Crystal  Space group  Case  Functional  Remark  Result
Se3TaTeW  P3m1, No. 156  +1.5% biaxial strain in the (0001) plane  HSE06  -  DOS near E_F (about ±0.2 eV) 0.376 states/eV per atom
O2PbTiZr  Cmcm, No. 63  -  HSE06  doubtful: the cell isn't fully relaxed  DOS near E_F (about ±0.2 eV) 0.196 states/eV per atom; degree of spin polarisation around E_F 38.36 %; highest spin moment of any atom 0.896 Bohr magnetons
Pt5Rh  Cmmm, No. 65  -3% biaxial strain in the (010) plane  LDA  -  DOS near E_F (about ±0.2 eV) 1.822 states/eV per atom
Mo2NbTi  Pm, No. 6  -  PBEsol  -  DOS near E_F (about ±0.2 eV) 1.031 states/eV per atom; mean Fermi velocity ⟨v_F⟩ 4.051 10⁵ m/s; polycrystalline shear modulus in the Voigt-Reuss-Hill approximation 63.75 GPa; Hill Young's modulus E_H 173.4 GPa; orientationally averaged unscreened plasma frequency 6.450 eV; orientation-averaged ρλ product 6.383 10⁻¹⁶ Ω m²
KCo2P2  I4/mmm  -  WC  -  DOS near E_F (about ±0.2 eV) 0.487 states/eV per atom
delta-tungsten mononitride  P-6m2, No. 187  +0.75% shear strain between [0001] and [1-100]  SCAN  -  DOS near E_F (about ±0.2 eV) 0.478 states/eV per atom; mean Fermi velocity ⟨v_F⟩ 7.558 10⁵ m/s; elastic strain energy 0.276 meV/atom; shearing stress (τ) 1.008 GPa
Ti2RhC  P63/mmc  -  PBEsol  -  DOS near E_F (about ±0.2 eV) 0.522 states/eV per atom; polycrystalline shear modulus in the Voigt-Reuss-Hill approximation 84.06 GPa; Hill Young's modulus E_H 222.8 GPa; C11 360.4 GPa; C12 119.0 GPa; C13 144.1 GPa
NbPd  P4/nmm  -  MS-PBEl  -  DOS near E_F (about ±0.2 eV) 0.722 states/eV per atom; mean Fermi velocity ⟨v_F⟩ 3.908 10⁵ m/s